First-principles data

Crystal, Case, Method, Remark, Thermodynamic transition level ε(+2/+1) relative to the β-Ga2O3 VBM [eV]
oxygen vacancy close to the interface between amorphous Al2O3 and (-201) β-Ga2O3, "a-Al2O3 side of interface 1, d = 1.4 Å", DFT-r2SCAN, one site in one model; one charge is only metastable; a lower structure may be missing; the same calculation in HSE06 missed its lab check, 3.21